First-principles data

Q: What does HSE06 give for the YCoGe₂(001) surface (No. 63) (6.1 Å film) (remark: doubtful)?
A: The work function Φ is 4.26 eV.

Q: What does PBEsol give for the CaGa₂Al(001) surface (No. 62) (5.6 Å film)?
A: The DOS within ~0.2 eV of EF is 0.396 states/eV per atom.

Task: estimate the MACE-MPA-0 (machine-learned potential) result for Cd incorporated on the Al sublattice (Cd(Al)) in W₃Al (No. 223) (1 in 8).
Answer: substitution energy 2.63 eV

Q: What does HISS give for the LiNbOsSn(110) surface (No. 216) (11.1 Å film) (remark: doubtful: it includes the strain energy of another functional's geometry)?
A: The γ_surf is 2.38 J m-2.